DFT results

HSE06 on r²SCAN+rVV10 geometries gives a SrTiO₃/SrHfO₃ superlattice (perovskite structure, (001) orientation) (1 and 1 cation planes in turn, stress-free) (remark: not checked against measurements) an energy relative to 0.5 perovskite SrTiO3 + 0.5 perovskite SrHfO3 of 60.6 meV per formula unit.